First-principles data

Q: What does r2SCAN+rVV10 give for a bilayer of α-In2Se3-type In2S3 (fourfold side up) on α-In2Se3-type In2S3 (fourfold side down) with its upper layer shifted 5/12 of the cell's long diagonal from AbBcA AcBbA stacking (sites lettered from the bottom, anions in capitals, AbBcA BaCcB is at 1/3) (remark: not checked against measurements; a layer's own planes slip at some shifts, so it may keep its form only by symmetry)?
A: The relative stacking energy (AbBcA BaCcB set to zero) is 11.16 meV per unit cell, the interlayer spacing d (between the facing atomic planes) is 3.046 Å and the change in electrostatic potential from the bottom vacuum to the top vacuum is 2.2 mV.

Task: estimate the r2SCAN+rVV10 result for a bilayer of α-In2Se3 (fourfold side up) on α-In2Se3 (fourfold side down) midway between AbBcA BaCcB and AbBcA CbAaC stacking (at -4% biaxial strain, sites lettered from the bottom, anions in capitals) (remark: not checked against measurements; a layer's own planes slip at some shifts, so it may keep its form only by symmetry).
Answer: relative stacking energy (AbBcA BaCcB set to zero) 16.69 meV per unit cell and interlayer spacing d (between the facing atomic planes) 3.264 Å

Q: What does HSE06-D3(BJ) on r2SCAN+rVV10 geometries give for a bilayer of α-In2Se3-type Ga2S3 (fourfold side up) on α-In2Se3-type Ga2S3 (fourfold side down) in AbBcA AcBbA stacking (sites lettered from the bottom, anions in capitals) (remark: not checked against measurements; sensitive to the layer spacing, which this method didn't relax)?
A: The relative stacking energy (AbBcA BaCcB set to zero) is 101.98 meV per unit cell.

Q: What does r2SCAN+rVV10 give for a bilayer of α-In2Se3-type Ga2Se3 (fourfold side up) on α-In2Se3-type Ga2Se3 (fourfold side down) with its upper layer shifted 5/12 of the cell's long diagonal from AbBcA AcBbA stacking (sites lettered from the bottom, anions in capitals, AbBcA BaCcB is at 1/3) (remark: not checked against measurements)?
A: The relative stacking energy (AbBcA BaCcB set to zero) is 8.93 meV per unit cell, the interlayer spacing d (between the facing atomic planes) is 3.285 Å and the change in electrostatic potential from the bottom vacuum to the top vacuum is 25.6 mV.